1. AlCuPt2 (space group P4/mmm), gold replacing copper, 1 in every 8 substituted: MVS electronic density of states near the Fermi level (within about 0.4 eV) 0.210 states/eV per atom